First-principles data

We ran r²SCAN on Sr₂MnNbO₆ [#225] (I4/mmm symmetry prior to optimization) and found that its electronic DOS in a window of about ±0.2 eV centered on the Fermi energy is 0.166 states/eV per atom, its near-E_F spin polarization is 100 % and its highest spin moment of any atom is 3.703 Bohr magnetons.
When Y₃Ru₂Pb [#123] is calculated with HSE06 (remark: without LO-TO splitting), the top zone-centre optical mode is 218 cm-1.
When Hf₅MoCo₄ [#123] is calculated with PBEsol+SOC, the net magnetization is 0.19 Bohr magnetons per atom.
When Z-phase TaCrN [#129] is calculated with r²SCAN, the E_f is -0.82 eV/atom.